Computed values

We ran r2SCAN meta-GGA on As4 Cu1 Fe3 Mn4 in P-42m and found that its volumetric mass density is 7.10 g/cm3, its energy relative to competing phases is 40 meV per atom, its atomization energy per atom is 3.78 eV atom⁻¹ and its DOS at EF is 0.35 per eV per atom.
We ran r2SCAN meta-GGA on Bi1 Te2 in P-3m1 and found that its volumetric mass density is 7.57 g/cm3, its atomization energy per atom is 2.36 eV atom⁻¹ and its DOS at EF is 0.74 per eV per atom.
When Al3 As2 Ga1 Sb2 in C2 is calculated with r2SCAN+rVV10, the volumetric mass density is 4.40 g/cm3, the energy relative to competing phases is 38 meV per atom and the atomization energy per atom is 3.62 eV atom⁻¹.
When Pt1 Sn1 Te1 in Pbca is calculated with BEEF-vdW, the volumetric mass density is 9.77 g/cm3, the energy relative to competing phases is -49 meV per atom and the DOS at EF is 0.14 per eV per atom.